| compound | functional | remark | φ_Bn [eV] | φ_Bp [eV] |
|---|---|---|---|---|
| Nb₃In/diamond(001) metal-semiconductor junction | r2SCAN with HSE06 band edges | this method failed its lab check | 3.87 | 1.43 |